Q: What does PBEsol on HSE06 geometries give for a Si vacancy (charge -1; spin moment 1 μB; 8.8 Å into the Si from the interface; nearest its centre are Si at 0.8 Å, Si at 2.1 Å and Si at 2.2 Å) in a stack of SiO$_2$/Si(001) (model 3) (remark: atoms' shifts narrowly missed their lab check; one small model of the interface; atoms move off their sites)?
A: The defect-induced Si 2p core-level binding-energy shift without final-state effects, for an individual atom 4.4 Å from the defect centre is -0.32 eV.